Simulation summary

[vdW-DF-cx] tetragonal AgCo2AlTe4 (I-42m) (remark: not the ground state; doubtful): electronic DOS in a window of about ±0.2 eV centered on the Fermi energy = 0.908 states/eV per atom
[rVV10] tetragonal HfTe (P4/nmm), biaxially strained by +2.4% in the (001) plane: electronic DOS in a window of about ±0.2 eV centered on the Fermi energy = 0.679 states/eV per atom, average electron speed at the Fermi level = 2.976 10⁵ m/s, energy difference ΔE with respect to the unstrained lattice = 17.28 meV per atom, mean in-plane normal stress in the tension-positive convention = 4.356 GPa
[HSE06] HgCu5 (P-62m): electronic DOS in a window of about ±0.2 eV centered on the Fermi energy = 0.220 states/eV per atom
[PBEsol] SrCuSn (P63/mmc): electronic DOS in a window of about ±0.2 eV centered on the Fermi energy = 0.907 states/eV per atom
[PBEsol] W2C (P-31m), +1.6% uniaxial strain along [0001], other dimensions held: electronic DOS in a window of about ±0.2 eV centered on the Fermi energy = 0.594 states/eV per atom, energy difference ΔE with respect to the unstrained lattice = 5.142 meV per atom, σ (uniaxial, tension positive) = 8.319 GPa
[r2SCAN] bcc tin (Im-3m): electronic DOS in a window of about ±0.2 eV centered on the Fermi energy = 0.558 states/eV per atom, average electron speed at the Fermi level = 15.41 10⁵ m/s
[HSE06] URu2Si2 (I4/mmm) (remark: not the ground state): electronic DOS in a window of about ±0.2 eV centered on the Fermi energy = 0.298 states/eV per atom, near-EF spin polarization = -21.17 %, maximum site-projected spin moment = 2.337 μB [observed: ordered moment 0.03 μB (for U, low temperature ordered moment)]
[r2SCAN] tetragonal Ta5RuGe2 (P-4m2): electronic DOS in a window of about ±0.2 eV centered on the Fermi energy = 0.404 states/eV per atom
[HSE06] tetragonal Au5Al3 (P4/mmm): electronic DOS in a window of about ±0.2 eV centered on the Fermi energy = 0.229 states/eV per atom
[HLE17] Ti2PSe2 (R-3m): electronic DOS in a window of about ±0.2 eV centered on the Fermi energy = 0.472 states/eV per atom
[HSE06] ZrIrAl (P-62m), on the lattice of ZrIrSn: electronic DOS in a window of about ±0.2 eV centered on the Fermi energy = 0.500 states/eV per atom
[PBEsol] rhombohedral Fe3Ni (R-3m) (remark: doubtful: two programs disagree under PBEsol): electronic DOS in a window of about ±0.2 eV centered on the Fermi energy = 1.004 states/eV per atom
[PBEsol] tetragonal Fe3Pd5 (P4/mmm), under uniaxial strain of -1.6% in the [100] direction: electronic DOS in a window of about ±0.2 eV centered on the Fermi energy = 0.689 states/eV per atom, near-EF spin polarization = -51.10 %, maximum site-projected spin moment = 2.986 μB, energy difference ΔE with respect to the unstrained lattice = 2.617 meV per atom, σ (uniaxial, tension positive) = -4.059 GPa
[LDA] orthorhombic Co2Pt (Cmcm): electronic DOS in a window of about ±0.2 eV centered on the Fermi energy = 0.779 states/eV per atom, near-EF spin polarization = -54.94 %, maximum site-projected spin moment = 1.724 μB, magnetocrystalline anisotropy K per atom (K > 0 for an easy axis) = 0.480 meV per atom, magnetocrystalline anisotropy constant K (K > 0 for an easy axis) = 6.532 MJ/m³, orbital contribution to the magnetic moment of the most magnetic element = 0.045 μB
[MS-PBEl] cubic Ni4CuIn (F-43m): electronic DOS in a window of about ±0.2 eV centered on the Fermi energy = 0.884 states/eV per atom
[WC] MgHgSe2 (P-6m2): electronic DOS in a window of about ±0.2 eV centered on the Fermi energy = 0.103 states/eV per atom